Computed values

| crystal | symmetry | functional | remark | calculated band gap [eV] |
|---|---|---|---|---|
| Cu₂MnZrS₄ | I4̄2m, tetragonal | HSE | - | 2.4 |
| CoV₂O₆ | P2₁/c, monoclinic | HSE | - | 2.6 |
| Cs₃Ag₄Cl₉ | R3̄m, rhombohedral | HSE | - | 0.0 |
| Rb2TlF3 | C2/m | HSE | - | 5.2 |
| DyPt2In | P63/mmc | r²SCAN | 4f levels left out | 0.0 |
| UPu₂HfN₄ | P2/m, monoclinic | HSE | - | 0.0 |
| NaLi2SbBr6 | R3 | r2SCAN+rVV10 | - | 3.2 |
| Ag₃SCl | P2₁, monoclinic | HSE | - | 1.4 |
| PdAu₂Te₄ | Imma, orthorhombic | r2SCAN+rVV10 | - | 0.0 |
| Sn₃Se₄ | R3̄m, rhombohedral | HSE | - | 0.0 |
| SrYNi₂In₄ | Amm2, orthorhombic | r²SCAN | - | 0.0 |
| La₄AsPSe₂ | P2/m, monoclinic | r2SCAN+rVV10 | - | 0.0 |